Crystal & Space group & Case & Functional & Remark & Result & measured \\
\hline
orthorhombic C1 Hf2 N5 Zr4 & #47 & neutral antisite C on the N sublattice (site 2 of 3), 48-atom cell & r2SCAN+SOC & - & electronic density of states near the Fermi level (within about 0.4 eV) 0.292 states/eV per atom & - \\
monoclinic Al2 As6 In5 Sb1 & #8 & neutral antisite In on the Al sublattice (next to 4 As), 28-atom cell, from the pure elements & r2SCAN+rVV10 & doubtful: it includes the strain energy of another functional's geometry & energy of formation 0.37 eV & - \\
marcasite-type ruthenium dinitride & - & (001) surface plane, 6.7 Å film & WC & - & electronic density of states near the Fermi level (within about 0.2 eV) 0.407 states/eV per atom & - \\
InAlBP3 & Pmn21 & (110) surface, 10.5 Å film & HISS & doubtful: it includes the strain energy of another functional's geometry & γ$_{surf}$ 1.14 J m⁻² & - \\
rhombohedral sodium niobate & #161 & neutral O vacancy, 40-atom cell & HSE06 & doubtful & total magnetization of the cell 2 Bohr magnetons & - \\
monoclinic Ga1 In6 Sn2 & #12 & neutral antisite Ga on the Sn sublattice, 27-atom cell, from the pure elements & r2SCAN & - & energy of formation 0.03 eV & - \\
rhombohedral sodium manganese trichloride & #148 & (0001) surface plane, 12.3 Å film & HSE06 & - & γ$_{surf}$ 0.10 J m⁻² & - \\
monoclinic Cl4 Mg4 Se1 Te1 & #12 & - & LDA & - & ΔH$_{mix}$ relative to Mg$_{2}$TeCl$_{2}$ (P-3m1) and Mg$_{2}$SeCl$_{2}$ (P-3m1) 14.04 meV atom⁻¹ & - \\
La3 P2 Pt3 & - & (001)-oriented film, about 8 Å thick (on the ordered crystal's own axes) & rMS-RPBEl & - & vacuum work function 3.62 eV & - \\
tetragonal Cr1 Fe1 Nb1 Ta1 & #99 & (110) surface plane, 6.5 Å film & r2SCAN & - & γ$_{surf}$ 2.55 J m⁻² & - \\
thortveitite-type scandium pyrogermanate & - & (110) surface plane, 15.4 Å film & HSE06 & - & ionization energy 8.43 eV & - \\
tetragonal sodium tetraiodoaluminate & #82 & (100) surface plane, 7.1 Å film & HISS+SOC & - & theoretical smallest direct gap 5.439 eV & - \\
triclinic Ag3 Bi8 Cd1 S15 & #1 & close pair & r2SCAN & - & defect pairing energy (negative when pairing is favourable) 0.132 eV & - \\
tetragonal In2 La3 Zn1 & #123 & (110) surface plane, 8.0 Å film & r2SCAN+SOC & - & vacuum work function 3.20 eV & - \\
chalcopyrite copper aluminum diselenide & - & - & HISS & - & theoretical largest energy gap near the Fermi level 2.923 eV; theoretical HOMO-LUMO energy gap ΔE$_{HL}$ 2.923 eV & band gap 2.67 eV (chalcopyrite, 298 K) \\
orthorhombic In1 Ni1 Sr1 & #62 & - & SOGGA & - & electronic density of states near the Fermi level (within about 0.4 eV) 0.671 states/eV per atom & - \\
ZnAlAsS & R3m & (11-20) surface, 3.9 Å film & PBEsol & - & ionization energy 5.93 eV & - \\
hexagonal Cu3 Mg3 Y1 & #176 & (0001) surface plane, 10.9 Å film & r2SCAN & - & mean distance to the closest neighbouring atom 2.644 Å; film thickness (nucleus to nucleus) 9.197 Å; shortest nearest-neighbor distance 2.557 Å & - \\
triclinic S2 Sc3 Se2 & #2 & - & r2SCAN & - & V/N 21.4 A^3/atom & - \\
monoclinic Al1 In5 P3 Sb3 & #8 & Sb-site Bi (next to 4 In), 1 in 9 & PBEsol & - & theoretical HOMO-LUMO energy gap ΔE$_{HL}$ 0.000 eV & - \\
monoclinic Cu2 Hg1 Se1 Si1 Te3 & #8 & Hg-site Zn, 1 in 4 & LDA & doubtful: it includes the strain energy of another functional's geometry & substitution energy E$_{sub}$ -0.50 eV & - \\
trigonal Hf1 Si1 Ti1 & #157 & neutral Hf vacancy, 27-atom cell & AM05 & - & electronic density of states near the Fermi level (within about 0.4 eV) 0.801 states/eV per atom & - \\
cubic cesium hexachloroselenate & #225 & (110) surface plane, 7.3 Å film & optB88-vdW & doubtful: it includes the strain energy of another functional's geometry & γ$_{surf}$ 0.26 J m⁻² & - \\
W3MoGe4Si4 & P4mm & neutral Ge vacancy (next to 1 Ge, 4 Si and 5 W), 48-atom cell, from the pure elements & HSE06 & doubtful: it includes the strain energy of another functional's geometry & energy of formation 2.28 eV & - \\